| Compound | Case | Method | Remark | Result |
|---|---|---|---|---|
| amorphous phase of In-Ga-Zn-O with 3:1:2 cation stoichiometry | In atom (bonded to 6 O at 2.13 to 2.27 Å), melt-quench model no. 2, without defects | r²SCAN with semicore states | such values missed their lab check, which had only other elements; a learned potential made the glass | ¹¹⁵In nuclear quadrupole coupling constant (C_Q) -163 MHz |
| amorphous indium gallium oxide with an atomic In:Ga ratio of 1:2 | In atom (bonded to 5 O and 1 H; to 5 O without the defect; 2.12 Å from the defect) at an O vacancy holding one H (charge +1; as H on metal; the missing O was bonded to 4 In; nearest metals In at 2.1 Å, In at 2.2 Å, In at 2.3 Å, Ga at 3.3 Å and In at 3.6 Å) | DFT (r2SCAN) | such values missed their lab check, which had only other elements; a learned potential made the glass | ¹¹⁵In nuclear quadrupole coupling constant (C_Q) 160 MHz; quadrupolar asymmetry parameter η$_Q$ 0.82 |
| amorphous indium zinc oxide with an atomic In:Zn ratio of 1:3 | In atom (bonded to 5 O; 3.01 Å from the defect) at interstitial H (charge -1; as a hydroxyl; nearest metals Zn at 2.3 Å, Zn at 2.4 Å, In at 2.7 Å, Zn at 2.7 Å and Zn at 2.8 Å) | DFT (r2SCAN) | such values missed their lab check, which had only other elements; a learned potential made the glass; it may ionize in a larger cell; metals trap two of the electrons, and in HSE06 such forms are almost never as stable as charge +1 | ¹¹⁵In nuclear quadrupole coupling constant (C_Q) -97 MHz; quadrupolar asymmetry parameter η$_Q$ 0.84 |
| non-crystalline InGaZnO$_4$ formed by cooling at 3 kelvin per picosecond | In atom (bonded to 6 O at 2.12 to 2.28 Å), melt-quench model no. 2, without defects | DFT (r2SCAN) | such values missed their lab check, which had only other elements; a learned potential made the glass; the sign means little, as η is near 1 | ¹¹⁵In nuclear quadrupole coupling constant (C_Q) 137 MHz; quadrupolar asymmetry parameter η$_Q$ 0.98 |
| amorphous phase of In-Ga-Zn-O with 4:2:3 cation stoichiometry | In atom (neighbours O at 2.06, 2.09, 2.09 and 2.13 Å; nearest metal Zn at 3.20 Å; 2.48 Å from the defect) at an O vacancy (charge +2; the missing O was bonded to 1 In, 1 Ga and 1 Zn; nearest metals Zn at 2.1 Å, Ga at 2.4 Å, In at 2.5 Å, In at 3.0 Å and Zn at 3.0 Å) | HSE06 on r²SCAN geometries | such values missed their lab check, which had only other elements; a learned potential made the glass | ¹¹⁵In nuclear quadrupole coupling constant (C_Q) 181 MHz; quadrupolar asymmetry parameter η$_Q$ 0.53 |
| amorphous indium zinc oxide with an atomic In:Zn ratio of 1:1 | In atom (bonded to 5 O at 2.08 to 2.27 Å), melt-quench model no. 3, without defects | DFT (r2SCAN) | such values missed their lab check, which had only other elements; a learned potential made the glass | ¹¹⁵In nuclear quadrupole coupling constant (C_Q) -130 MHz; quadrupolar asymmetry parameter η$_Q$ 0.36 |
| amorphous phase of In-Ga-Zn-O with 10:1:1 cation stoichiometry | In atom (bonded to 6 O; 2.46 Å from the defect) at interstitial H (charge -1; as a hydroxyl; nearest metals In at 2.4 Å, In at 2.5 Å, In at 2.6 Å, In at 2.9 Å and In at 3.1 Å) | DFT (r2SCAN) | such values missed their lab check, which had only other elements; a learned potential made the glass; it may ionize in a larger cell; metals trap two of the electrons, and in HSE06 such forms are almost never as stable as charge +1; the sign means little, as η is near 1 | ¹¹⁵In nuclear quadrupole coupling constant (C_Q) 155 MHz; quadrupolar asymmetry parameter η$_Q$ 0.97 |
| amorphous In-Ga-Zn oxide (In:Ga:Zn = 2:1:1) | In atom (with a share of the trapped electrons; neighbours O at 2.11, 2.18, 2.18 and 2.30 Å; nearest metal In at 2.89 Å; 2.71 Å from the defect) at interstitial H (charge -1; as a hydroxyl; nearest metals Ga at 2.4 Å, Ga at 2.7 Å, In at 2.7 Å, Ga at 2.8 Å and Ga at 3.1 Å) | DFT (r2SCAN) | such values missed their lab check, which had only other elements; a learned potential made the glass; the structure isn't a minimum in HSE06; it may ionize in a larger cell; metals trap two of the electrons, and in HSE06 such forms are almost never as stable as charge +1 | ¹¹⁵In nuclear quadrupole coupling constant (C_Q) 256 MHz; quadrupolar asymmetry parameter η$_Q$ 0.50 |
| amorphous phase of In-Ga-Zn-O with 5:1:3 cation stoichiometry | In atom (bonded to 5 O; 2.82 Å from the defect) at an O vacancy holding two H (charge +2; as one H on metal and a hydroxyl; the missing O was bonded to 3 In and 1 Ga; nearest metals Ga at 1.8 Å, In at 2.3 Å, In at 2.3 Å, In at 2.3 Å and In at 3.5 Å) | DFT (r2SCAN) | such values missed their lab check, which had only other elements; a learned potential made the glass | ¹¹⁵In nuclear quadrupole coupling constant (C_Q) -256 MHz; quadrupolar asymmetry parameter η$_Q$ 0.26 |
| amorphous phase of In-Ga-Zn-O with 3:1:1 cation stoichiometry | In atom (bonded to 5 O; 3.55 Å from the defect) at an O vacancy holding one H (charge +1; as H on metal; the missing O was bonded to 2 In, 1 Ga and 1 Zn; nearest metals Ga at 1.9 Å, In at 2.4 Å, In at 2.5 Å, Zn at 2.6 Å and In at 3.4 Å) | DFT (r2SCAN) | such values missed their lab check, which had only other elements; a learned potential made the glass | ¹¹⁵In nuclear quadrupole coupling constant (C_Q) 188 MHz; quadrupolar asymmetry parameter η$_Q$ 0.84 |
| amorphous indium gallium oxide with an atomic In:Ga ratio of 1:1 | In atom (bonded to 5 O; to 4 O without the defect; 3.31 Å from the defect) at an O vacancy (charge +2; the missing O was bonded to 3 In and 1 Ga; nearest metals Ga at 2.0 Å, In at 2.3 Å, In at 2.5 Å, In at 2.7 Å and In at 3.3 Å) | HSE06 on r²SCAN geometries | such values missed their lab check, which had only other elements; a learned potential made the glass | ¹¹⁵In nuclear quadrupole coupling constant (C_Q) 273 MHz |
| amorphous phase of In-Ga-Zn-O with 2:1:3 cation stoichiometry | In atom (bonded to 6 O; 3.09 Å from the defect) at interstitial H (charge -1; as H on metal; nearest metals Zn at 1.6 Å, Zn at 1.9 Å, Zn at 2.1 Å, Zn at 2.3 Å and Zn at 3.0 Å) | LAK on r²SCAN geometries | such values missed their lab check, which had only other elements; a learned potential made the glass; usually not the lowest form at this charge | ¹¹⁵In nuclear quadrupole coupling constant (C_Q) -142 MHz |
| amorphous In-Ga-Zn oxide (In:Ga:Zn = 2:1:2) | In atom (bonded to 6 O; 3.28 Å from the defect) at an O vacancy (charge +2; the missing O was bonded to 3 In and 1 Zn; nearest metals In at 2.1 Å, Zn at 2.1 Å, In at 2.3 Å, In at 2.7 Å and In at 3.3 Å) | LAK on r²SCAN geometries | such values missed their lab check, which had only other elements; a learned potential made the glass | ¹¹⁵In nuclear quadrupole coupling constant (C_Q) -231 MHz |
| amorphous In-Ga-Zn oxide (In:Ga:Zn = 3:2:1) | In atom (bonded to 5 O; 3.89 Å from the defect) at an O vacancy holding one H (charge -1; as H on metal; the missing O was bonded to 2 In and 2 Ga; nearest metals Ga at 2.0 Å, In at 2.1 Å, In at 2.2 Å, Ga at 2.2 Å and In at 3.5 Å) | LAK on r²SCAN geometries | such values missed their lab check, which had only other elements; a learned potential made the glass; metals trap two of the electrons, and in HSE06 such forms are almost never as stable as charge +1 | ¹¹⁵In nuclear quadrupole coupling constant (C_Q) 288 MHz |
| amorphous-phase In$_2$O$_3$ | In atom (neighbours O at 2.08, 2.13, 2.17 and 2.24 Å; H at 1.89 Å; nearest metal In at 3.17 Å; 1.88 Å from the defect) at an O vacancy holding one H (charge +1; as H on metal; the missing O was bonded to 3 In; nearest metals In at 1.9 Å, In at 2.0 Å, In at 2.9 Å, In at 3.6 Å and In at 3.7 Å) | LAK on r²SCAN geometries | such values missed their lab check, which had only other elements; a learned potential made the glass | ¹¹⁵In nuclear quadrupole coupling constant (C_Q) -58 MHz; quadrupolar asymmetry parameter η$_Q$ 0.40 |
| amorphous phase of In-Ga-Zn-O with 2:2:1 cation stoichiometry | In atom (bonded to 6 O; 3.72 Å from the defect) at interstitial H (charge -1; as H on metal; nearest metals Ga at 1.8 Å, In at 1.9 Å, Ga at 2.8 Å, In at 3.1 Å and In at 3.3 Å) | DFT (r2SCAN) | such values missed their lab check, which had only other elements; a learned potential made the glass; usually not the lowest form at this charge | ¹¹⁵In nuclear quadrupole coupling constant (C_Q) -184 MHz; quadrupolar asymmetry parameter η$_Q$ 0.78 |
| amorphous phase of In-Ga-Zn-O with 1:1:4 cation stoichiometry | In atom (with a share of the trapped electrons; neighbours O at 2.08, 2.13 and 2.14 Å; nearest metal In at 2.66 Å; 4.4 Å from the defect) at interstitial H (charge -1; as a hydroxyl; nearest metals Zn at 2.2 Å, Zn at 2.3 Å, In at 2.5 Å, Zn at 2.7 Å and Zn at 2.9 Å) | HSE06 on r²SCAN geometries | such values missed their lab check, which had only other elements; a learned potential made the glass; metals trap two of the electrons, and in HSE06 such forms are almost never as stable as charge +1; includes a lasting rearrangement of the glass | ¹¹⁵In nuclear quadrupole coupling constant (C_Q) -433 MHz; quadrupolar asymmetry parameter η$_Q$ 0.24 |
| amorphous indium gallium oxide with an atomic In:Ga ratio of 2:1 | In atom (bonded to 6 O; 2.38 Å from the defect) at interstitial H (charge -1; as a hydroxyl; nearest metals In at 2.4 Å, In at 2.6 Å, In at 2.7 Å, In at 2.8 Å and Ga at 3.1 Å) | HSE06 on r²SCAN geometries | such values missed their lab check, which had only other elements; a learned potential made the glass; metals trap two of the electrons, and in HSE06 such forms are almost never as stable as charge +1 | ¹¹⁵In nuclear quadrupole coupling constant (C_Q) 94 MHz |
| amorphous indium gallium oxide with an atomic In:Ga ratio of 3:1 | In atom (bonded to 5 O at 2.08 to 2.22 Å), melt-quench model no. 2, without defects | LAK on r²SCAN geometries | such values missed their lab check, which had only other elements; a learned potential made the glass | ¹¹⁵In nuclear quadrupole coupling constant (C_Q) 146 MHz |
| amorphous phase of In-Ga-Zn-O with 1:3:2 cation stoichiometry | In atom (bonded to 5 O; 2.60 Å from the defect) at interstitial H (charge -1; as a hydroxyl; nearest metals Ga at 2.4 Å, Ga at 2.4 Å, In at 2.6 Å, In at 2.6 Å and Ga at 3.0 Å) | DFT (r2SCAN) | such values missed their lab check, which had only other elements; a learned potential made the glass; it may ionize in a larger cell; metals trap two of the electrons, and in HSE06 such forms are almost never as stable as charge +1 | ¹¹⁵In nuclear quadrupole coupling constant (C_Q) 164 MHz; quadrupolar asymmetry parameter η$_Q$ 0.22 |
| amorphous indium zinc oxide with an atomic In:Zn ratio of 1:2 | In atom (neighbours O at 2.05, 2.11, 2.15, 2.17 and 2.21 Å; nearest metal Zn at 2.99 Å; 2.37 Å from the defect) at an O vacancy (charge +2; the missing O was bonded to 3 In and 2 Zn; nearest metals Zn at 2.2 Å, In at 2.4 Å, In at 2.4 Å, Zn at 2.4 Å and In at 2.6 Å) | LAK on r²SCAN geometries | such values missed their lab check, which had only other elements; a learned potential made the glass; the sign means little, as η is near 1 | ¹¹⁵In nuclear quadrupole coupling constant (C_Q) 227 MHz; quadrupolar asymmetry parameter η$_Q$ 0.97 |
| amorphous indium zinc oxide with an atomic In:Zn ratio of 2:1 | In atom (bonded to 6 O at 2.07 to 2.38 Å), melt-quench model no. 2, without defects | DFT (r2SCAN) | such values missed their lab check, which had only other elements; a learned potential made the glass | ¹¹⁵In nuclear quadrupole coupling constant (C_Q) 143 MHz; quadrupolar asymmetry parameter η$_Q$ 0.79 |
| amorphous phase of In-Ga-Zn-O with 1:4:1 cation stoichiometry | In atom (with a share of the trapped electrons; neighbours O at 2.13, 2.24 and 2.24 Å; nearest metal In at 2.82 Å; 2.6 Å from the defect) at interstitial H (charge -1; as a hydroxyl; nearest metals Ga at 2.4 Å, Ga at 2.5 Å, In at 2.6 Å, Ga at 2.7 Å and In at 2.9 Å) | HSE06 on r²SCAN geometries | such values missed their lab check, which had only other elements; a learned potential made the glass; metals trap two of the electrons, and in HSE06 such forms are almost never as stable as charge +1; includes a lasting rearrangement of the glass | ¹¹⁵In nuclear quadrupole coupling constant (C_Q) -371 MHz; quadrupolar asymmetry parameter η$_Q$ 0.36 |